According to HSE06 ΔSCF on r2SCAN+rVV10 geometries, a surface Ga atom (bonded to 3 O, and to O of the adsorbate; 2.0 Å below the adsorbate-free surface's top heavy atom) beside reacted MoO2Cl2 (split into ClMoO2 (on Ga and O) and Cl (on Zn)) on bare non-crystalline InGaZnO4 (coverage 0.86 per nm²) (remark: its lab check passed, but had no case like this; one small patch, and a learned potential made the glass; its calibration, in a metal, may not carry over; other products may be lower) has a core-level Ga 2p3/2 binding energy (from the vacuum level of the adsorbate-free surface, calibrated to one measured line) of 1123.81 eV.